formula	space group	system	theory	remark	result
bixbyite indium sesquioxide	Ia-3, No. 206	nitrogen incorporated on the oxygen sublattice (N_O)	DD-RSH-CAM	the host's gap may be too wide; this method missed its lab check	(3+/2+) level relative to the valence band maximum 2.28 eV; (3+/2+) level's depth below the conduction band minimum 1.39 eV; (0/-) level relative to the valence band maximum 2.90 eV; (0/-) level's depth below the conduction band minimum 0.77 eV
monoclinic zirconium oxide	-	lanthanum in an interstitial position (La_i), in the lowest form on its migration path	PBEsol	a rival form or path lies close; not checked against measurements	Ω_rel for q = +3 with E_F at the valence-band maximum 28.9 Å³; trace of the relaxation volume tensor for q = +3, E_F at the CBM 31.7 Å³